Simulation summary

formula, case, method, lowest harmonic frequency ω_min [cm⁻¹]
gaseous Ag2(thd)2(PEt3)2, "from the crystal with space group P-1, 2 formula units per primitive cell", rev-vdW-DF2, 6